formula, space group, functional, result
KNaNpO3, C2/m, r2SCAN, enthalpy of formation -2.65 eV atom⁻¹
tetragonal Li₂CaPaF₈, I4̄, r²SCAN+rVV10, theoretical energy band gap 1.02 eV